DFT results

We ran ωB97M-V/SMD//B3LYP-D4 on the first transition state in the aqueous cleavage of the Si-O bond of Si(OH)2-O in the ring Si(OH)2O(SiH2O)2 (a cluster model of strained SiO2) by OH⁻ (3 further explicit waters, etchant at 1 mol/L, associative path; at this point: Si-O forms and 2 H transfers) and found that its Wiberg bond order between the central Si and the leaving O is 0.66, its IAO partial charge of the central Si is 1.87 e, its IAO charge q(O) of the leaving atom is -1.02 e and its Si-O Wiberg bond order (forming bond) is 0.30. When the 2nd intermediate of Si-O scission in SiO2 wet etching (etchant H3PO4, water solvent, cluster model SiF3-OSi(OH)3) (3 further explicit waters, etchant at 1 mol/L, associative path; at this point: adduct) is calculated with ωB97M-V/SMD//B3LYP-D4, the Wiberg bond order between the central Si and the leaving O is 0.57, the IAO partial charge of the central Si is 1.96 e and the IAO charge q(O) of the leaving atom is -1.03 e. We ran ωB97M-V/SMD//B3LYP-D4 on the first transition state in the aqueous cleavage of the Si-O bond of Si(OH)3-OSi(OH)3 (a cluster model of SiO2) by HF2⁻ (2 further explicit waters, etchant at 1 mol/L, associative path; at this point: Si-F forms) and found that its Wiberg bond order between the central Si and the leaving O is 0.69, its IAO partial charge of the central Si is 1.92 e, its IAO charge q(O) of the leaving atom is -1.03 e and its Si-F Wiberg bond order (forming bond) is 0.23. When the third transition state in the aqueous cleavage of the Si-O bond of Si(OSiH3)F2-OSiH3 (a cluster model of SiO2) by water (helped by H3PO4) (3 further explicit waters, etchant at 1 mol/L, associative path; at this point: H transfer) is calculated with ωB97M-V/SMD//B3LYP-D4, the Wiberg bond order between the central Si and the leaving O is 0.45, the IAO partial charge of the central Si is 1.96 e and the IAO charge q(O) of the leaving atom is -0.92 e. We ran ωB97M-V/SMD//B3LYP-D4 on the intermediate in the aqueous cleavage of the Si-O bond of Si(CH3)2(OSi(CH3)3)-OSi(CH3)3 by OH⁻ (3 further explicit waters, etchant at 1 mol/L, associative path; at this point: adduct) and found that its Wiberg bond order between the central Si and the leaving O is 0.49, its IAO partial charge of the central Si is 1.63 e and its IAO charge q(O) of the leaving atom is -1.00 e. When the third transition state in the aqueous cleavage of the Si-O bond of Si(OH)F2-OSiH3 (a cluster model of SiO2) by H3PO4 with H3O⁺ (3 further explicit waters, etchant at 1 mol/L, its parts already together, associative path; at this point: Si-O breaks) is calculated with ωB97M-V/SMD//B3LYP-D4, the Wiberg bond order between the central Si and the leaving O is 0.20, the IAO partial charge of the central Si is 2.04 e and the IAO charge q(O) of the leaving atom is -0.87 e. When the first intermediate in the aqueous cleavage of the Si-O bond of Si(OSiH3)2(OH)-OSiH3 (a cluster model of SiO2) by two HF (3 further explicit waters, etchant at 1 mol/L, its parts already together, associative path; at this point: adduct) is calculated with ωB97M-V/SMD//B3LYP-D4, the Wiberg bond order between the central Si and the leaving O is 0.52, the IAO partial charge of the central Si is 1.90 e, the IAO charge q(O) of the leaving atom is -0.98 e and the Wiberg bond index of the newly formed Si–F bond is 0.47. We ran ωB97M-V/SMD//B3LYP-D4 on the third transition state in the aqueous cleavage of the Si-O bond of Si(OH)3-OAl(OH)3⁻ (a cluster model of a silicate of Al) by HF with H3O⁺ (3 further explicit waters, etchant at 1 mol/L, its parts already together, associative path; at this point: H transfer) and found that its Wiberg bond order between the central Si and the leaving O is 0.64, its IAO partial charge of the central Si is 1.92 e and its IAO charge q(O) of the leaving atom is -0.97 e.